[DFT-HSE06] LaRhPdSi2 in I-4m2, No. 119, (100) facet, 8.3 Å film: E_vac − EF = 4.02 eV
[DFT-HSE06] Ni3Cu in R-3m, No. 166, (11-20) facet, 7.4 Å film (remark: doubtful): E_vac − EF = 4.13 eV
[PBEsol+D3] CsCuF3 in P4/mbm, (100) surface, 12.9 Å film (remark: doubtful): E_vac − EF = 5.61 eV
[DFT-r2SCAN] RhPt2Al3 in P4/mmm, No. 123, (110) facet, 10.3 Å film: E_vac − EF = 4.93 eV